- wurtzite AlN, nitrogen vacancy adjacent to a germanium-for-aluminum substitution (V_N–Ge_Al), charge -1, spin 1/2, about Cs symmetry, nucleus: N with 3 Al at 1.87 to 1.90 Å and 1 Ge at 2.01 Å, 4.37 Å from the atom with the most spin, mean of 2 alike: HSE06 (remark: this charge is never the stable one) isotropic hyperfine parameter A_iso of ¹⁴N 10.8 MHz, ¹⁴N anisotropic hyperfine constant b (A∥ = a + 2b) 1.14 MHz, ¹⁴N nuclear quadrupole coupling constant 1.31 MHz, quadrupole asymmetry parameter 0.17, site spin magnetisation (Voronoi-cell integration) 0.025 electrons, site-projected net spin of s character (PAW sphere) 0.004 electrons
- glassy WO3, reaction W-O + HCl → W-Cl + H-O of one molecule with one W-O bond, at one 1.7 Å bond picked for a low transition state, with the attacked W bonded to 5 O, and the leaving O to 1 W, at the transition state: r²SCAN+rVV10 (remark: a learned potential made the glass; other bonds change too; its cells are open ones, with large voids; the attacked bond doesn't fully break) d(W–O) between the attacked and leaving atoms 1.75 Å, W–Cl distance (attacked atom to the molecule's Cl) 3.76 Å, distance between the Cl of the molecule and the transferred H 1.41 Å, r(leaving O···transferred H) 1.39 Å
- NbC in Fm-3m, no. 225, gold diffusing by the vacancy mechanism, substituting for Nb, as a complex with a vacant Nb site: optB86b-vdW on r²SCAN geometries (remark: not checked against measurements; an upper bound; activation energies built on it missed their lab check) 3D migration barrier 3.49 eV
- amorphous SiO2 surface with F at an areal density of 4.1 atoms/nm², C atom (bonded to 3 H and C; one of 4 alike) of intact adsorbed Hf(NEtMe)4, coverage = 0.69/nm2: HSE06 ΔSCF on r²SCAN+rVV10 geometries (remark: not checked against measurements; one small patch, and a learned potential made the glass; the surface is metastable, as it has a lower form) BE(C 1s) − BE(C 1s of C bonded to 3 H and one C in Hf(NEtMe)4 gas) 0.47 eV
- gas-phase silylation Mo((CH3)3CN)2Cl2 + SiH4 → Mo((CH3)3CN)2(SiH3)Cl + HCl: ωB97X-D3(BJ) ΔS‡(298 K, 1 bar) relative to separated reactants on the singlet surface -148.0 J/(mol K), change in zero-point energy on going from the free reactants to the singlet transition state -1.3 kJ/mol
- V_O+H complex in a-InGeO with In:Ge = 5:1, mean over 7 sites with 4 In around the site, Fermi level at the conduction band minimum, against ½O2 and ½H2: HSE06 (remark: a learned potential made the glass; not checked against measurements; some of its traps are shallow in r2SCAN, and may ionise in a larger cell) E_form, charge state -1 4.81 eV
- cubic Sc2O3, argon in an interstitial position (Ar_i): DD-RSH-CAM (remark: the carriers may be the host's own; a lower state may be missing; the host's gap may be too wide; this method missed its lab check) trap level E_t − E_v (0/-1) 6.23 eV, trap depth E_c − E_t (0/-1) 1.05 eV, trap level E_t − E_v (-1/-2) 6.54 eV, trap depth E_c − E_t (-1/-2) 0.74 eV
- TaB2 in P6/mmm, no. 191, silicon in an interstitial position (Si_i): optB86b-vdW on r²SCAN geometries (remark: not checked against measurements; it pushes an atom of B off its site) heat of solution of Si from bulk silicon 7.76 eV
- an extra Br atom in amorphous Ta36Si14N50, in one cell, at the highest saddle of the easiest endless path, with nearby atoms Si 2.30, Ta 2.48, N 2.53, Ta 2.60, N 2.63, Ta 2.70, Ta 3.01 Å away: r2SCAN (remark: a learned potential made the glass) AIM charge of Br -0.82 e, approximate partial molar volume of bromine (per atom) 14.3 Å3, largest shift in a host atom's position (one nitrogen atom) 0.80 Å
- clean rutile TiO2(110) slab, ordered monolayer of the alcohol C12H26O (R-OH → RO* + H*, R = dodecyl, H* on a surface anion): rev-vdW-DF2 (remark: not checked against measurements; sensitive to the slab's thickness; a small difference, which magnifies errors; at one density or more, protons moved, so the layer isn't quite the equation's product) ΔE_rxn per additional molecule for a coverage change from 2.61 to 3.49 nm⁻² (exothermic if negative) -2.5 eV
- a-Al2O3 on a-InGaZnO4, O atom (bonded to 2 Al at 1.70 to 1.77 Å with an angle of 133°; 2.2 Å from the defect's centre; 2.2 Å into the amorphous Al2O3 from the interface) at an O vacancy (charge 0; 0.4 Å into the amorphous Al2O3 from the interface) in a stack: PBEsol ΔSCF on HSE06 geometries (remark: atoms' shifts narrowly missed their lab check; one small model of the interface; includes a wider rearrangement of the stack) final-state relaxation component of the oxygen 1s photoemission shift from the average line inside the amorphous Al2O3 before the defect is introduced -0.48 eV
- plasma-free ALD of ZrSi2 on the Si-terminated (021) face of ZrSi2 (axes ordered c < a < b) with alternating Zr(N(CH3)2)4 and SiH3N(CH3)2 pulses, Zr(N(CH3)2)4 first, doses: 10 Pa for 2 s then 100 Pa for 10 s, with 5 s purges: a mean-field microkinetic model on rev-vdW-DF2 (worse than guessing on published processes) (remark: this model missed its lab check; growth from the precursor alone may be false; the model has no sink for the precursor's carbon, so any that stays limits growth; no growth of ZrSi2, with solid C favoured; that may be false, as this functional puts deposition too far uphill; the precursor alone deposits more if its residues can form a compound; not yet steady) net per-cycle Si growth at 300 °C 0.28 atoms/nm², net per-cycle Zr growth at 300 °C 0.14 atoms/nm²
- rutile GeO2 in P42/mnm, Zn migration by the interstitial mechanism, path: the lowest for long-range travel along one line, charge +2: r2SCAN (remark: not checked against measurements) energy barrier to migration with the cell volume changed hydrostatically by -1.5% 0.061 eV, energy barrier to migration with the cell volume changed hydrostatically by +1.5% 0.052 eV, migration energy at -2% biaxial strain in the (001) plane 0.044 eV, migration energy at +2% biaxial strain in the (001) plane 0.050 eV, lowest migration barrier over all orientations with uniaxial stress along [100] giving -1% strain 0.137 eV, lowest migration barrier over all orientations with uniaxial stress along [100] giving +1% strain 0.137 eV
- Mg3CdTe4 in P-43m, O on Te's site, an ordered alloy: r²SCAN+rVV10 Bader charge of the O atom in charge state 0 -1.74 e, Bader charge of the O atom in charge state -1 -1.76 e, Bader charge of the O atom in charge state -2 -1.77 e
- Me-amd adlayer on the Al-terminated (100) surface of NiAl, 1.0 nm² cell, Me-amd: N,N'-dimethylacetamidinate: rev-vdW-DF2 work function at an adsorbate density of 4.0 nm⁻² 1.75 eV, mean atoms-in-molecules (Bader) net charge per adsorbate at 4.0 per square nanometre -1.04 e
- bixbyite In2O3 in Ia-3, Mg on In's site next to Zr on In's site, charge +1, spin 1/2, on the In site with 6 O at a mean 2.18 Å and the In site with 6 O at a mean 2.19 Å, about C1 symmetry, nucleus: Mg with 6 O at 2.12 to 2.20 Å, part of the defect, 2.19 Å from the atom with the most spin: DD-PBE0 on HSE06 geometries e²qQ/h for ²⁵Mg 6.14 MHz, site spin magnetisation (Voronoi-cell integration) -0.004 electrons
- bare Ru(0001), loss peak (mostly the C-H stretch of CH3 bonded to N; the highest in wavenumber of 3 such) in the infrared difference spectrum (after less before, reacting groups only, field normal to the surface, 20 cm-1 line width) of the step NMe2* + H* → HNMe2 (earlier: HNMe2 dissociates at a bond to H), 1.0 nm² cell: r²SCAN+rVV10 (remark: not checked against measurements; the product may have lower forms) loss of infrared intensity per cell, expressed as that of a single line of equal height 50 km/mol
- uncoated ZrN(100) substrate, ordered monolayer of the carboxylic acid C7H6O2 (R-COOH → RCOO* + ½ H2, R = phenyl), 2-molecule cell, 4.77 molecules/nm²: r²SCAN+rVV10 on rev-vdW-DF2 geometries (remark: this kind of calculation missed its lab check; such changes were mostly too negative) ΔΦ -0.13 eV
- ordered GeSe0.75S0.25 in P-1, no. 2, chromium-for-germanium substitution (Cr_Ge), ordered alloy, Wyckoff position 2i with 1 S and 2 Se neighbors at an average distance of 2.53 Å: HSE06 (remark: less sure for a partly filled d or f shell; this method missed its lab check) trap level E_t − E_v (0/-1) 1.34 eV, trap depth E_c − E_t (0/-1) 0.12 eV
- reaction SiH3CH3* → CH3* + SiH3* on Si-terminated PtSi(011) (axes b < a < c) precovered with 5.1 F per nm², slab cell with a surface area of 1.58 nm²: optB88-vdW//rev-vdW-DF2 (remark: not checked against measurements; it may split as it lands; the surface itself rearranges; the layer rearranges into a higher form than its reference, and a lower one may exist) surface reaction energy ΔE, each adsorbate in its own cell 0.02 eV
- Y_B defect in a freestanding h-BN monolayer: dielectric-dependent range-separated hybrid r²SCAN (remark: the electrons may not be bound; such values missed their lab check) trap level E_t − E_v (0/-1) 5.95 eV, (0/-1) charge transition level relative to the vacuum level -1.89 eV
- outward H diffusion at Rh(100), subsurface (up to 2.15 Å deep) → surface, most stable site of each, for the weakest-bound H at 10.4 atoms/nm² (6/cell), others still adsorbed: RPBE on rescaled rev-vdW-DF2 geometries (remark: not checked against measurements; the saddle leads to a state with another adatom moved; not the effective barrier, as the route passes a lower minimum that would trap the atom) energy of the saddle point relative to the starting site, without zero-point energy 0.19 eV
- a single Zr adatom on Pt(100): transition-state theory on PBEsol with r²SCAN+rVV10's prefactor (remark: the same calculation in r2SCAN+rVV10 missed its lab check on barriers) adatom hop rate per path along the easy diffusion direction at 25 °C 2.7e-12 s⁻¹, adatom hop rate per path along the easy diffusion direction at 100 °C 1.8e-07 s⁻¹, adatom hop rate per path along the easy diffusion direction at 250 °C 0.059 s⁻¹, adatom hop rate per path along the easy diffusion direction at 400 °C 67 s⁻¹
- amorphous As2Se3, reaction As-Se + HCl → As-Cl + H-Se of one molecule with one As-Se bond, at one 2.41 Å bond picked as typical, with the attacked As bonded to 3 Se, and the leaving Se to 2 As at an angle of 93° to the bond: r²SCAN on r²SCAN+rVV10 geometries (remark: barely checked against measurements; a learned potential made the glass; probably about 0.2 eV too low, to judge by coupled cluster on molecules; the highest of 2 saddles; next to no barrier is left with zero-point energy) energy barrier relative to the most stable pre-reaction complex at the bond 0.02 eV